When NdSF (No. 129) is calculated with DFT-r2SCAN, the largest spin moment on one atom is 2.711 μB.

We ran DFT-r2SCAN on VCa2O3 (No. 164) (remark: not the ground state) and found that its largest spin moment on one atom is 2.388 μB.

When MnAuS2 (No. 13) is calculated with DFT-HSE06, the largest spin moment on one atom is 2.136 μB.

We ran PBEsol+U on LiEuTeF (No. 129) and found that its largest spin moment on one atom is 6.745 μB.